SevenNet-l3i5 (machine-learned potential) run on SbI3ClF7 in P1 (remark: doubtful: it includes the strain energy of another functional's geometry) finished: alloy formation enthalpy from the P-1 parent compounds SbI3Cl8 and SbI3F8 = 14.38 meV atom⁻¹
SevenNet-0+D3(BJ) (machine-learned potential) run on SbI3Cl3F5 in P1 (remark: doubtful: the cell and its end members may not have kept one structure) finished: alloy formation enthalpy from the P-1 parent compounds SbI3Cl8 and SbI3F8 = 55.96 meV atom⁻¹
PBEsol+D3 run on SbI3Cl5F3 in P1 (remark: doubtful: it includes the strain energy of another functional's geometry) finished: alloy formation enthalpy from the P-1 parent compounds SbI3Cl8 and SbI3F8 = 40.01 meV atom⁻¹